## VAl [P21/m]
r²SCAN results
V–Al nearest-neighbor distance: 2.56 Å

## K2FeCr2O8·2H2O [P-1]
r²SCAN+U results
net spin moment: 0.2 μB/atom

## Mo5NiIr4 [P4/mmm]
r²SCAN results
formation energy: -0.2 eV/atom

## Y2CoSi3 [P6/mmm]
r²SCAN results
shear modulus: 79.8 GPa
Young's modulus E: 193 GPa
Poisson ratio (ν): 0.21
ρ_calc: 4.83 g/cm³
bulk modulus: 107 GPa
universal anisotropy factor AU: 0.30

## Sc3Co7Ni2 [R-3m]
r²SCAN + SOC results
magnetic anisotropy energy density: 2.12 MJ/m³
anisotropy energy E_ani: 0.30 meV per magnetic atom
magnetic anisotropy field HK: 7.2 T
magnetic hardness parameter κ: 2.22
upper bound on (BH)_max: 108 kJ/m³
μ₀M_spin: 0.74 T

## Li2Ba2TcO6 [R-3m]
r²SCAN results
net spin moment: 0.1 μB/atom

## Pt2Zn3Ge2 [P63/mmc]
r²SCAN results
wavelength of the dip in reflectivity: 510 nm
reflectivity at the dip: 58 %

## Ag2Cu2O3 [I41/amd]
r²SCAN results
electron occupation of the 4d subshell per silver atom: 9.7
DOS-weighted average of E − E_VBM over occupied Ag 4d states: -3.75 eV
electron occupation of the 3d subshell per copper atom: 9.2
DOS-weighted average of E − E_VBM over occupied Cu 3d states: -2.84 eV
electron occupation of the 2p subshell per oxygen atom: 5.1
DOS-weighted average of E − E_VBM over occupied O 2p states: -4.32 eV

## Ni2Cu2Zn3 [Cmmm]
r²SCAN results
σ_abs/V for a small spherical nanoparticle in water at λ = 400–700 nm: 21 μm²/μm³
σ_abs/V for a small spherical nanoparticle in water at λ = 700–1350 nm: 4.7 μm²/μm³

## Ba2CaAg2CuF14 [C2/c]
r²SCAN+U results
electric field gradient Vzz at Ag: -3.57 ×10²¹ V/m²
η of the EFG at Ag: 0.53
electric field gradient Vzz at Ba: 4.44 ×10²¹ V/m²
η of the EFG at Ba: 0.80
magnitude of the Ba quadrupole coupling constant: 25.3 MHz
highest-frequency Ba NQR line: 14.0 MHz

## ZrSnO4 [C2/c]
r²SCAN results
atomic volume: 11 A^3/atom

## Sc4Ir3Ag [R-3m]
r²SCAN results
resistivity–mean free path product along the worst axis: 12.7 ×10⁻¹⁶ Ω m²

## Sc14ZrNb [Amm2]
r²SCAN results
electric field gradient Vzz at Zr: -3.63 ×10²¹ V/m²
η of the EFG at Zr: 0.70
magnitude of the Zr quadrupole coupling constant: 15.4 MHz
highest-frequency Zr NQR line: 4.29 MHz
electric field gradient Vzz at Nb: 7.17 ×10²¹ V/m²
η of the EFG at Nb: 0.14

## PtCuZn2 [I4/mmm]
r²SCAN results
R(450 nm): 44 %
R(550 nm): 66 %
R(633 nm): 75 %
R(650 nm): 76 %

## AuAsSe [P1]
HSE results
computed band gap Eg: 0.0 eV

## PuAgSn [P63/mmc]
r²SCAN results
Pu-6d N(EF) per eV per Pu atom: 0.40
Pu-5f N(EF) per eV per Pu atom: 2.64
Ag-4d N(EF) per eV per Ag atom: 0.056
Sn-5s N(EF) per eV per Sn atom: 0.016
Sn-5p N(EF) per eV per Sn atom: 0.40

## K3CaF6 [P21/c]
r²SCAN results
Ca–F nearest-neighbor distance: 2.22 Å
K–F nearest-neighbor distance: 2.59 Å

## CaMgSn [P21/m]
r²SCAN results
shear modulus: 36.1 GPa
Young's modulus E: 85.2 GPa
Poisson ratio (ν): 0.18
ρ_calc: 3.77 g/cm³
bulk modulus: 44.2 GPa
universal anisotropy factor AU: 0.02

## SrLa2Zn3 [P4/mmm]
r²SCAN results
hyperbolic bandwidth: 0.00 eV
average interband contribution to Im(ε) in the 800–2500 nm range: 39

## Ba2Ca3Al5Sn [P-6m2]
r²SCAN results
electric field gradient Vzz at Ba: -0.31 ×10²¹ V/m²
η of the EFG at Ba: 0.00
magnitude of the Ba quadrupole coupling constant: 1.77 MHz
highest-frequency Ba NQR line: 0.885 MHz
electric field gradient Vzz at Sn: 9.15 ×10²¹ V/m²
η of the EFG at Sn: 0.00

## Sr3Ca5Mn8O23 [Pm]
HSE results
largest magnitude of the magnetisation integrated over one Mn-centred atomic sphere: 2.94 Bohr magnetons

## Mg6InSn [P4/mmm]
r²SCAN results
atomic volume: 22 A^3/atom

## rhombohedral As2Te3
r²SCAN+rVV10 results
electron occupation of the 5p subshell per tellurium atom: 4.1
DOS-weighted average of E − E_VBM over occupied Te 5p states: -2.79 eV

## Sr3Rh4Si4 [I-43m]
r²SCAN results
mean atoms-in-molecules (AIM) basin volume for Sr: 18.1 Å3
mean atoms-in-molecules (AIM) basin volume for Rh: 22.1 Å3
mean atoms-in-molecules (AIM) basin volume for Si: 18.4 Å3